When a F-on-O substitution adjacent to an In-on-Hf substitution (F_{O}–In_{Hf}) in baddeleyite-type hafnium(IV) oxide (charge +1, spin 1/2, on the O site with 3 Hf at a mean 2.08 Å, about C1 symmetry, nucleus: O with 2 Hf at 2.14 to 2.26 Å and 1 In at 2.20 Å, with the most spin) is calculated with HSE06, the p-orbital spin population in the atom's PAW sphere is 0.667 electrons.
We ran r2SCAN on a silicon vacancy (V_Si) in the vicinity of the Si(001)-Si2N2O interface (9.0 Å into Si from interface 2, 4-fold Si-coordinated site) (remark: one site in one model; the defect moves or rebonds away from this site; the same calculation in HSE06 missed its lab check) and found that its effective electron correlation energy, U_eff, of the defect in charge state -2 is 0.68 eV.
When a Zn-on-vanadium substitution (Zn_{V}) in hexagonal vanadium(III) nitride (P-6m2, no. 187) (Δμi ≤ 0 and vacancy E_f ≥ 0 as the only bounds on the rich limits, no limits from other compounds) is calculated with r2SCAN (remark: not checked against measurements; a structure wasn't relaxed in its final electronic state), the dissolution energy of Zn from bulk Zn (V-rich) is 4.77 eV and the dissolution energy of Zn from bulk Zn (N-rich) is 2.06 eV.
When an O vacancy near the interface of nitrided SiO2 on 4H-SiC(11-20) (4.6 Å into the amorphous SiO2 from interface 1, at a site bonded to 2 Si) is calculated with r2SCAN (remark: one site in one model; a metastable level in HSE06; the same calculation in HSE06 missed its lab check), the (+2/+1) charge transition level above the VBM of 4H-SiC is 0.61 eV.
We ran DD-PBE0 on HSE06 geometries on a Hf-on-Si substitution adjacent to a Hf-on-Si substitution (Hf_{Si}–Hf_{Si}) in α-quartz silicon(IV) oxide (P3_221, no. 154) (charge +1, spin 1/2, about C1 symmetry, nucleus: Si with 4 O at 1.61 Å, 4.22 Å from the atom with the most spin) (remark: the isotropic part lacks core polarization) and found that its Fermi-contact hyperfine coupling a for silicon-29 is -0.61 MHz and its b(²⁹Si) (A∥ = a + 2b) is -0.24 MHz.
We ran r2SCAN on HSE06 geometries on a Li-on-Ga substitution adjacent to a S-on-N substitution (Li_{Ga}–S_{N}) in gallium mononitride (charge +1, spin 1, about Cs symmetry, nucleus: Ga with 4 N at 1.93 to 1.94 Å, 1.94 Å from the atom with the most spin, mean of 4 alike) (remark: the isotropic part lacks core polarization; in a test radical the isotropic part was over 25% off the all-electron value) and found that its isotropic hyperfine parameter a(⁶⁹Ga) is -51.5 MHz and its b(⁶⁹Ga) (axial hf term, A∥ = a + 2b) is 0.86 MHz.
We ran r2SCAN on an O atom (bonded to 4 In; 3.59 Å from the defect) at an O vacancy holding two H (charge +2; as one H on metal and a hydroxyl; the missing O was bonded to 4 In; nearest metals In at 2.0 Å, In at 2.3 Å, In at 2.4 Å, In at 2.9 Å and In at 4.0 Å) in In2O3 with an amorphous structure (remark: not checked against measurements; a learned potential made the glass; without the cell's charged background, about 0.2 eV higher per unit of positive charge; with the core hole its sign may differ) and found that its initial-state chemical shift of the O 1s binding energy from its mean in the defect-free film is 0.68 eV and its initial-state chemical shift of the O 1s XPS binding energy from the same atom's defect-free value is 0.18 eV.
When solid MoSn(tBu)2(C5H5)(Me)(CO)3 (molecular crystal, SG C2/c, 4 f.u./primitive cell) is calculated with rev-vdW-DF2, the mean Mo–C bond distance is 2.211 Å, the mean Sn–C bond distance is 2.230 Å, the mean Mo–Sn bond distance is 2.927 Å, the min. intermol. O-H dist. is 2.35 Å, the shortest intermolecular H···H distance is 2.14 Å and the min. intermol. O-C dist. is 3.16 Å.
We ran r2SCAN on an O atom (bonded to 4 In; 2.35 Å from the defect) at an O vacancy (charge +2; the missing O was bonded to 4 In; nearest metals In at 2.0 Å, In at 2.3 Å, In at 2.5 Å, In at 2.6 Å and In at 3.1 Å) in amorphous In-Ga-Zn oxide (In:Ga:Zn = 4:1:1) (remark: such values missed their lab check; a learned potential made the glass; includes a lasting rearrangement of the glass) and found that its ¹⁷O quadrupole coupling C_Q (eQV_zz/h) is 1.83 MHz and its electric field gradient asymmetry parameter is 0.29.
When an O atom (bonded to 3 Ga; 2.00 Å from the defect) at an O vacancy (charge +2; the missing O was bonded to 3 Ga; nearest metals Ga at 1.7 Å, Ga at 2.4 Å, Ga at 2.7 Å, Ga at 2.9 Å and Ga at 3.2 Å) in amorphous Ga-Zn oxide (Ga:Zn = 5:1) is calculated with r2SCAN (remark: such values missed their lab check; a learned potential made the glass; the sign means little, as η is near 1), the ¹⁷O quadrupole coupling C_Q (eQV_zz/h) is -4.87 MHz and the electric field gradient asymmetry parameter is 0.90.
We ran PBEsol on HSE06 geometries on a Hf-on-Mg substitution (Hf_{Mg}) in magnesium monoxide (charge +1, spin 1/2, about D4h symmetry, nucleus: Hf with 6 O at 2.08 to 2.17 Å, part of the defect and with the most spin) (remark: not a gapped ground state in this method) and found that its net unpaired spin inside the atomic Voronoi polyhedron is 0.451 electrons.
We ran r2SCAN with a full core hole on the mean spectrum of 8 random O atoms in amorphous InGaZnO_x (In/Ga/Zn molar ratio 2/2/1) (quenched structure 5, no defects, broadening of 1 eV, energy axis shifted so the ZnO peak matches experiment) (remark: such values missed their lab check; a learned potential made the glass) and found that its O K-edge absorption onset at a cross section of 0.25 Mb is 532.04 eV, its absorption-weighted mean photon energy ⟨E⟩ at the O K edge from 528 to 548 eV is 538.44 eV and its X-ray energy at which the O K-edge absorption has its only peak is 534.4 eV.
We ran HISS on a C-on-Al substitution (C_{Al}) in sapphire (aluminum(III) oxide) (spin magnetic moments of 0 and 1 μB in charge states +1 and 0, respectively) (remark: such values missed their lab check) and found that its vertical emission energy for radiative electron capture at charge state +1 is 2.16 eV, its vertical optical transition energy for electron ionization at q = 0 is 6.41 eV, its photon energy of vertical emission on hole capture at charge 0, if radiative is 3.04 eV and its vertical photoionization energy for hole emission from charge state +1 is 7.29 eV.
We ran r2SCAN on r2SCAN+rVV10 geometries on a C atom (in C6H17N2OZr; bonded to 3 H and C; one of 2 alike) of the adsorbed product of the step O-Zr(NEtMe)3* + H2O → O-Zr(NEtMe)2(OH)* + HNEtMe (earlier: Zr(NEtMe)4 binds at O-H and loses NEtMe as HNEtMe) on hydroxylated hexagonal La2O3(0001), with 10.0 OH per nm² (coverage 0.83 per nm²) (remark: one of several forms of this termination; the surface is metastable, as it has a lower form; the product may have lower forms) and found that its Q_Bader of C (ground state) is -0.01 e.
We ran RPBE on rescaled r2SCAN geometries on a free-standing 2.87 nm thick (100) film of ScAl (Pm-3m) (17 atomic layers, both faces Al-terminated) and found that its g(EF), electronic density of states per atom at the Fermi level is 0.421 states/(eV atom).
We ran HSE06 on interstitial O near the interface of SiO2 on Si(001) (model 3) (0.1 Å into the Si from interface 1, bonded to 2 Si at charge 0, bonded to 2 Si at charge -2) (remark: one site in one model; its rebonding leaves an atom further out short of a bond) and found that its spin-only total magnetic moment of the supercell, charge state -2 is 0.00 μ_B, its distance from the O atom to its nearest bonded neighbor, Si, in the -2 charge state is 1.617 Å and its intrinsic atomic orbital (IAO) partial charge of O in charge state -2 is -0.93 e.